First-principles data

Pb<sub>4</sub>TlCs<sub>3</sub>Br<sub>12</sub> (Pm) by GGA-PBE (remark: doubtful: the cell and its end members may not have kept one structure) → energy of mixing ΔE<sub>mix</sub> (reference states: CsPbBr<sub>3</sub> and TlPbBr<sub>3</sub>, both in space group Pnma) 1.728 meV/atom
Pb<sub>2</sub>TlCsBr<sub>6</sub> (Pmn2<sub>1</sub>) by GGA-PBE (remark: doubtful: the cell and its end members may not have kept one structure) → energy of mixing ΔE<sub>mix</sub> (reference states: CsPbBr<sub>3</sub> and TlPbBr<sub>3</sub>, both in space group Pnma) 3.370 meV/atom